With r2SCAN+rVV10//rev-vdW-DF2, we obtain for *CH<sub>2</sub>C(O)NC → *CHC(O)NC + *H over Ru(10-15) (remark: the same calculation in rev-vdW-DF2 missed its lab check) an energy barrier for the surface reaction from the adsorbed initial state of 0.73 eV.

With r2SCAN+rVV10, we obtain for the reaction Cl* + H* → HCl(g) (recombinative desorption) at the two atoms of one dimer (C-Cl and C-H) on otherwise H-covered diamond(001)-2×1 (1.01 nm² cell) (remark: the saddle covers only part of the step) a q<sub>Bader</sub> of the reacting H atom at the TS of 0.20 e and a q<sub>Bader</sub> of the reacting Cl atom at the TS of -0.69 e.

With scalar-relativistic r2SCAN, we obtain for an isolated pair of neutral Be and Pb atoms (lowest electronic state found, the interaction energy over the bare nuclei's repulsion) (remark: not checked against measurements) a screening function φ(0.45 Å) of 0.0722, a screening function φ(0.5 Å) of 0.0599, a screening function φ(0.6 Å) of 0.0426 and a screening function φ(0.7 Å) of 0.0301.

With HISS + transition-state theory with r2SCAN prefactors, we obtain for hydrogen interstitial in melt-quenched amorphous InGaZnO<sub>4</sub> (3 K/ps) (168-atom supercell, sample 3) (remark: a learned potential made the glass; the activation energy is too high, to judge by measurements) an activation energy for defect diffusion (charge +1, 100–400 °C) of 1.16 eV and a log10 D<sub>0</sub> (cm²/s), q = +1, 100–400 °C of -1.9.